Q: What does DFT (PBEsol) give for Cs5Nb14O20 [I4/mmm]?
A: The formation energy is -2.15 eV/atom.

Task: estimate the HSE06 hybrid DFT result for scandium gallium oxide (ScGa3O6) [#8].
Answer: theoretical least direct gap 4.57 eV and theoretical band gap with spin-orbit coupling 4.56 eV